Calculated properties

Within MACE-MPA-0 (machine-learned potential), AgFeAs (P4/nmm, #129) is found to have a formation energy of -0.02 eV/atom.

Tellurium-site arsenic (As_Te) (site 2 of 3) in Mo2STe3 (P3m1, #156) (1 out of 12) was studied in vdW-DF2 (remark: doubtful: it includes the strain energy of another functional's geometry), where its substitutional energy equals 0.59 eV.

Within PBEsol+D3, a nanosheet of Mg2SnBr6 (C2/m, #12) (1 ML) is found to have a conduction band minimum below the vacuum level of 3.51 eV.

Within LDA, the (010) surface plane of TiSi (titanium monosilicide) (Cmmm, #65) (10.3 Å thick film) is found to have an electronic density of states near the Fermi level (within about 0.2 eV) of 0.732 states/eV per atom.